Formula  Space group  Functional  Result
Ta4RhC2  Cmcm  r2SCAN  optical reflectivity R at 450 nm 47 %; optical reflectivity R at 550 nm 53 %; optical reflectivity R at 633 nm 57 %; optical reflectivity R at 650 nm 57 %
ordered SrSn1.5Ge0.5  Pmm2, no. 25  r2SCAN  closest Sn–Ge contact distance 2.73 Å; Sn–Sn nearest-neighbor distance 2.84 Å; closest Sr–Ge contact distance 3.44 Å; closest Sr–Sn contact distance 3.55 Å
Mn(BH4)2  I41/acd  r2SCAN  principal component of the electric field gradient at the manganese site -0.17 ×10²¹ V/m²; manganese electric field gradient (EFG) asymmetry parameter 0.05; Mn quadrupolar coupling constant CQ (absolute value) 1.35 MHz; highest zero-field quadrupole resonance frequency of the Mn nuclei 0.406 MHz; principal component of the electric field gradient at the boron site 0.39 ×10²¹ V/m²; boron electric field gradient (EFG) asymmetry parameter 0.06
Cl2OU  Pbam, no. 55  r2SCAN+U  energy above the convex hull 0.0 meV per atom; mass per unit volume 5.85 g/cc
O4SnW  Cmmm, no. 65  r2SCAN  TCW -528 K
Zr4AuC2P  P-6m2  r2SCAN  incompressibility 166 GPa
Cs3NbF6  P-1  HSE06  calculated E_gap 2.38 eV
LaRh5Sb2  Immm  r2SCAN  Sb quadrupolar coupling constant CQ (absolute value) 159 MHz; highest zero-field quadrupole resonance frequency of the Sb nuclei 47.1 MHz
CeCrF5  C2/c, no. 15  r2SCAN+U  depth of the other spin channel's band edge below the valence band maximum 4.87 eV; absolute difference between majority- and minority-spin CBM energies 0.89 eV
Mn3Fe  Amm2  r2SCAN  ρλ figure of merit along the worst transport axis 18.5 ×10⁻¹⁶ Ω m²
TiCoRh4Zn2  P4/mmm  r2SCAN  occupation n_3d per Ti atom 2.8; mean energy of the filled titanium 3d states measured from the Fermi level -2.71 eV; occupation n_3d per Co atom 7.4; mean energy of the filled cobalt 3d states measured from the Fermi level -3.56 eV; occupation n_4d per Rh atom 8.5; mean energy of the filled rhodium 4d states measured from the Fermi level -2.69 eV
Au6Ca5La  Cmmm, no. 65  r2SCAN  position of the reflectivity dip 490 nm; reflectance at the dip 21 %
B4BaF2O6  P21/c, no. 14  r2SCAN  closest B–O contact distance 1.36 Å; closest B–F contact distance 1.45 Å; closest Ba–O contact distance 2.67 Å
Hf3Ni3Sb4  I-43d, no. 220  r2SCAN shifted to the HSE06 gap  direct absorption coefficient at 589 nm 51 per μm; photovoltaic efficiency limit of a 0.5 μm film from direct optical transitions 21.1 %
MgHfIrPt  I-4m2  r2SCAN  occupation n_5d per Hf atom 3.1; mean energy of the filled hafnium 5d states measured from the Fermi level -3.51 eV; occupation n_5d per Ir atom 8.2; mean energy of the filled iridium 5d states measured from the Fermi level -3.06 eV; occupation n_5d per Pt atom 9.0; mean energy of the filled platinum 5d states measured from the Fermi level -4.24 eV
V6InSb  Pm-3  r2SCAN  Im ε_inter at ħω = 3 eV 20; Im ε_inter at ħω = 5 eV 7.7